First-principles data

The (100) surface plane of AgCoY4 (C2/c) (4.1 Å thick film) was studied in DFT (PBEsol), where its work function equals 2.88 eV.